First-principles data

With AM05, we obtain for Ag1 In2 Sr1 in P4/mmm a DOS within ~0.4 eV of EF of 0.381 states/eV per atom.
With PBEsol, we obtain for N6 Nb1 Ta5 in Cm (remark: doubtful) a DOS within ~0.4 eV of EF of 0.114 states/eV per atom.
Calculations on neutral V(Al) in Al4 Cu1 Ru1 in P4/mmm (24-atom host supercell) with AM05 yield a DOS within ~0.4 eV of EF of 0.367 states/eV per atom.
Calculations on Si4 Ti3 Zr1 in Pm (-2.4% biaxial strain in the (100) plane, indexed on the ordered cell) with LDA yield a DOS within ~0.4 eV of EF of 0.385 states/eV per atom.
Calculations on neutral V(Nb) (site 5 of 5) in Mo1 N8 Nb7 in Pmm2 (32-atom host supercell) with PBEsol yield a DOS within ~0.4 eV of EF of 0.288 states/eV per atom.
Calculations on In(Ge) (site 2 of 2) in cadmium germanium arsenide (CdGeAs2) in Amm2 (sublattice concentration 1/8) with r2SCAN yield a DOS within ~0.4 eV of EF of 0.266 states/eV per atom.
Calculations on Ca1 Ge1 Si1 in R3m with PBEsol yield a DOS within ~0.4 eV of EF of 0.255 states/eV per atom.
With PBE, we obtain for titanium nitride (TiN) in I4/mmm (-0.75% biaxial strain in the (001) plane) a DOS within ~0.4 eV of EF of 0.407 states/eV per atom.
With PBE, we obtain for Ge2 La1 Pd2 in I4/mmm a DOS within ~0.4 eV of EF of 0.594 states/eV per atom.
With rev-vdW-DF2, we obtain for Sb(Fe) in CdI2-type iron(II) bromide (x_Sb = 11.1%) a DOS within ~0.4 eV of EF of 0.575 states/eV per atom, a spin polarization P close to the Fermi level of -99.37 %, a cell spin magnetic moment of 31 μB and a maximum site-projected spin moment of 3.383 μB.
With PBE, we obtain for a neutral O interstitial in Ga2Al2N2AsP in P2 (32-atom cell) (remark: doubtful) a DOS within ~0.4 eV of EF of 0.112 states/eV per atom.
With PBEsol, we obtain for Ga(Si) (next to 3 Mo, 5 Si, 1 Ta and 1 Ti) in Mo2 Si8 Ta1 Ti1 in C222 (x_Ga = 6.25%) a DOS within ~0.4 eV of EF of 0.391 states/eV per atom.